DFT results

formula	system	theory	result
chalcopyrite CuInTe2	gap: HSE06	Meep, on r2SCAN+rVV10 with the gap of HSE06	mask's difference in best focus between two pitches 6.1 nm; contrast of the mask's dense lines 94.6 %
spinel CdSc2Se4	-	r2SCAN meta-GGA	shear modulus 22 GPa; Young's modulus 59 GPa